surface reaction CHNC(CH₃)NC* + O* ⟶ CNC(CH₃)NC* + OH* on the Ru(0001) slab
functional: optB88-vdW//rev-vdW-DF2
remark: the same calculation in rev-vdW-DF2 missed its lab check
activation energy Ea (reference: reactants adsorbed separately): 1.76 eV

surface reaction Al(CH₃)₃Br(ads) + MoO₂Br(ads) → Al(CH₃)₂Br(ads) + MoO₂(CH₃)Br(ads) on Mo(111)
functional: optB88-vdW//rev-vdW-DF2
remark: the same calculation in rev-vdW-DF2 missed its lab check; close to its periodic image, so may depend on the cell's size; only an estimate, as no saddle converged; further bonds break past the saddle
activation energy Ea (reference: reactants adsorbed separately): 0.35 eV